## tetragonal Ti2CoPd [P4/mmm, tetragonal]
r2SCAN results
3d-projected electron count per Ti site in the occupied bands: 2.9
centroid of the occupied Ti 3d PDOS (E_F = 0): -2.27 eV
3d-projected electron count per Co site in the occupied bands: 7.7
centroid of the occupied Co 3d PDOS (E_F = 0): -2.88 eV
4d-projected electron count per Pd site in the occupied bands: 9.2
centroid of the occupied Pd 4d PDOS (E_F = 0): -4.13 eV

## triclinic AgCu2NiCl6 [P-1, triclinic]
r2SCAN+U results
3p-projected electron count per Cl site in the occupied bands: 5.6
centroid of the occupied Cl 3p PDOS (E_F = 0): -3.07 eV

## La2AuZn3 [Pmm2]
r2SCAN results
3d-projected electron count per Zn site in the occupied bands: 9.9
centroid of the occupied Zn 3d PDOS (E_F = 0): -7.35 eV

## orthorhombic Ce2InS5 [Pbam, orthorhombic]
r2SCAN results
5d-projected electron count per Ce site in the occupied bands: 1.9
4f-projected electron count per Ce site in the occupied bands: 1.1
centroid of the occupied Ce 4f PDOS (E_F = 0): -0.79 eV
5s-projected electron count per In site in the occupied bands: 0.9
centroid of the occupied In 5s PDOS (E_F = 0): -6.30 eV
5p-projected electron count per In site in the occupied bands: 1.5

## hexagonal Zr3CrAl3Ge2 [P-62m, hexagonal]
r2SCAN results
4s-projected electron count per Ge site in the occupied bands: 1.2
centroid of the occupied Ge 4s PDOS (E_F = 0): -9.86 eV
4p-projected electron count per Ge site in the occupied bands: 3.0
centroid of the occupied Ge 4p PDOS (E_F = 0): -3.85 eV

## monoclinic TaF5 (tantalum(V) fluoride) [C2/c, monoclinic]
r2SCAN+rVV10 results
5d-projected electron count per Ta site in the occupied bands: 2.0
occupied Ta 5d band center relative to the valence band maximum: -3.11 eV
2p-projected electron count per F site in the occupied bands: 5.5
occupied F 2p band center relative to the valence band maximum: -1.74 eV

## tetragonal Zr4InGe [P4/mcc, tetragonal]
r2SCAN results
4s-projected electron count per Ge site in the occupied bands: 1.3
centroid of the occupied Ge 4s PDOS (E_F = 0): -8.80 eV
4p-projected electron count per Ge site in the occupied bands: 3.0
centroid of the occupied Ge 4p PDOS (E_F = 0): -2.79 eV

## tetragonal SmFe4Al8 [I4/mmm, tetragonal]
r2SCAN results
5d-projected electron count per Sm site in the occupied bands: 2.6
centroid of the occupied Sm 5d PDOS (E_F = 0): -2.61 eV
3d-projected electron count per Fe site in the occupied bands: 6.9
centroid of the occupied Fe 3d PDOS (E_F = 0): -2.28 eV
3p-projected electron count per Al site in the occupied bands: 2.3
centroid of the occupied Al 3p PDOS (E_F = 0): -3.77 eV

## triclinic FeSb2F12 [P-1, triclinic]
r2SCAN+U+rVV10 results
3d-projected electron count per Fe site in the occupied bands: 6.1
occupied Fe 3d band center relative to the valence band maximum: -3.28 eV
5s-projected electron count per Sb site in the occupied bands: 0.6
occupied Sb 5s band center relative to the valence band maximum: -10.13 eV
5p-projected electron count per Sb site in the occupied bands: 0.8
occupied Sb 5p band center relative to the valence band maximum: -6.75 eV

## LiTlThTe3 [Cmcm]
r2SCAN+rVV10 results
5s-projected electron count per Te site in the occupied bands: 1.7
occupied Te 5s band center relative to the valence band maximum: -10.05 eV
5p-projected electron count per Te site in the occupied bands: 4.5
occupied Te 5p band center relative to the valence band maximum: -1.59 eV

## hexagonal Ca2Mg3Zn3Ge3 [P-62m, hexagonal]
r2SCAN results
3d-projected electron count per Zn site in the occupied bands: 10
centroid of the occupied Zn 3d PDOS (E_F = 0): -7.45 eV
4s-projected electron count per Ge site in the occupied bands: 1.7
centroid of the occupied Ge 4s PDOS (E_F = 0): -8.50 eV
4p-projected electron count per Ge site in the occupied bands: 4.3
centroid of the occupied Ge 4p PDOS (E_F = 0): -2.33 eV

## tetragonal Ba2Au7Zn [P-4m2, tetragonal]
r2SCAN results
5p-projected electron count per Ba site in the occupied bands: 6.0
centroid of the occupied Ba 5p PDOS (E_F = 0): -13.80 eV
5d-projected electron count per Au site in the occupied bands: 9.8
centroid of the occupied Au 5d PDOS (E_F = 0): -4.33 eV
3d-projected electron count per Zn site in the occupied bands: 10
centroid of the occupied Zn 3d PDOS (E_F = 0): -7.52 eV

## orthorhombic Dy2Rh3Sn5 [Cmc2_1, orthorhombic]
r2SCAN results
5d-projected electron count per Dy site in the occupied bands: 2.2
centroid of the occupied Dy 5d PDOS (E_F = 0): -2.54 eV
4d-projected electron count per Rh site in the occupied bands: 8.5
centroid of the occupied Rh 4d PDOS (E_F = 0): -2.49 eV
5s-projected electron count per Sn site in the occupied bands: 1.3
centroid of the occupied Sn 5s PDOS (E_F = 0): -7.72 eV

## tetragonal TiCu5Ga2 [P4/mmm, tetragonal]
r2SCAN results
4p-projected electron count per Ga site in the occupied bands: 3.0
centroid of the occupied Ga 4p PDOS (E_F = 0): -3.74 eV

## triclinic Mg4FeO5 [P-1, triclinic]
r2SCAN+U results
3d-projected electron count per Fe site in the occupied bands: 6.2
occupied Fe 3d band center relative to the valence band maximum: -3.52 eV
2p-projected electron count per O site in the occupied bands: 5.5
occupied O 2p band center relative to the valence band maximum: -4.04 eV

## La2Pd3PtGe4 [P-4m2]
r2SCAN results
5d-projected electron count per Pt site in the occupied bands: 9.0
centroid of the occupied Pt 5d PDOS (E_F = 0): -3.64 eV
4s-projected electron count per Ge site in the occupied bands: 1.4
centroid of the occupied Ge 4s PDOS (E_F = 0): -8.87 eV
4p-projected electron count per Ge site in the occupied bands: 2.8
centroid of the occupied Ge 4p PDOS (E_F = 0): -3.27 eV